Computed values

We ran HISS on La on Hf's site next to interstitial H in monoclinic HfO2 (P21/c) (net spin 1 μB at charge -1 and 0 μB at charge -2, in a metastable form at charge -1) (remark: one charge is never the lowest (negative U); such values missed their lab check) and found that its relaxation energy (charge -1, from the geometry of charge -2) is 1.81 eV, its Huang Rhys factor (charge -1, from the geometry of charge -2) is 64, its effective phonon energy (charge -1, along the -1/-2 configuration coordinate) is 25 meV, its relaxation energy (charge -2, from the geometry of charge -1) is 2.19 eV, its Huang Rhys factor (charge -2, from the geometry of charge -1) is 66 and its effective phonon energy (charge -2, along the -1/-2 configuration coordinate) is 31 meV.
We ran DD-r2SCAN on a substitutional Ta impurity in c-silicon (net spin 1 μB at charge 0 and 2 μB at charge -1) (remark: such values missed their lab check) and found that its relaxation energy (charge 0, from the geometry of charge -1) is 0.03 eV, its Huang Rhys factor (charge 0, from the geometry of charge -1) is 1.2, its effective phonon energy (charge 0, along the 0/-1 configuration coordinate) is 26 meV, its relaxation energy (charge -1, from the geometry of charge 0) is 0.03 eV, its Huang Rhys factor (charge -1, from the geometry of charge 0) is 1.2 and its effective phonon energy (charge -1, along the 0/-1 configuration coordinate) is 26 meV.
When an Os-for-Si substitution in 4H-silicon carbide (on the quasi-cubic site of Si, net spin 1 μB at charge +1 and 0 μB at charge 0, in a metastable form at charge 0) is calculated with DD-r2SCAN (remark: such values missed their lab check), the relaxation energy (charge +1, from the geometry of charge 0) is 0.25 eV, the Huang Rhys factor (charge +1, from the geometry of charge 0) is 3.1, the effective phonon energy (charge +1, along the +1/0 configuration coordinate) is 68 meV, the relaxation energy (charge 0, from the geometry of charge +1) is 0.25 eV, the Huang Rhys factor (charge 0, from the geometry of charge +1) is 3.0 and the effective phonon energy (charge 0, along the +1/0 configuration coordinate) is 68 meV.
We ran r2SCAN on a vacancy–B defect pair (Vac_O–B_Si) in alpha-quartz silica (net spin 1 μB at charge 0 and 0 μB at charge -1) (remark: the pair isn't bound at some charges; such values missed their lab check) and found that its relaxation energy (charge 0, from the geometry of charge -1) is 2.85 eV and its relaxation energy (charge -1, from the geometry of charge 0) is 1.69 eV.
We ran r2SCAN on a H–P defect pair (Hᵢ–P_Si) in beta-silicon nitride (net spin 0 μB at charge +2 and 1 μB at charge +1, in a metastable form at charge +1) (remark: one charge is never the lowest (negative U); the pair isn't bound at some charges; such values missed their lab check) and found that its relaxation energy (charge +2, from the geometry of charge +1) is 1.87 eV, its Huang Rhys factor (charge +2, from the geometry of charge +1) is 30, its effective phonon energy (charge +2, along the +2/+1 configuration coordinate) is 57 meV, its effective phonon energy (charge +1, along the +2/+1 configuration coordinate) is 50 meV and its emission width at 0 K (hole capture at charge +1) is 0.81 eV.